Simulation summary

crystal; case; theory; remark; Bader effective charge of oxygen in the ground state [e]; Bader atomic charge q(O) in the core-hole final state, hole charge counted [e]
α-cristobalite SiO₂ (101) with silanol number α_OH = 4.9 nm⁻² (single silanols); "surface O atom (bonded to Si, and to Mo of the adsorbate; 0.2 Å below the adsorbate-free surface's top heavy atom) beside the adsorbed product of the step O-MoCl4* + H2O → O-MoCl3(OH)* + HCl (earlier: MoCl5 binds at O-H and loses Cl as HCl), 0.61 nm⁻² coverage"; r²SCAN on r²SCAN+rVV10 geometries; the product may have lower forms; -1.25; -0.79
hydroxylated α-Al₂O₃(0001) (15.3 bridging OH/nm²); "surface O atom (bonded to H and 2 Al, and to Al of the adsorbate; donating 2 H bonds to O; 0.2 Å above the adsorbate-free surface's top heavy atom) beside the adsorbed product of the step O-H* + AlMe3 → O-AlMe2* + CH4, 0.73 nm⁻² coverage"; r²SCAN on r²SCAN+rVV10 geometries; the product may have lower forms; -1.56; -0.97
surface-hydroxylated m-HfO₂(-111) (2.3 OH_t and 2.3 OH_br per nm²); "surface O atom (bonded to Hf, and to Hf of the adsorbate; 0.1 Å above the adsorbate-free surface's top heavy atom) beside the adsorbed product of the step O-H* + O-Hf(MeCp)2(OMe)* → (O)2Hf(MeCp)2* + MeOH (earlier: Hf(MeCp)2Me(OMe) binds at O-H and loses Me as CH4), 0.76 nm⁻² coverage"; r²SCAN on r²SCAN+rVV10 geometries; the product may have lower forms; -1.22; -0.75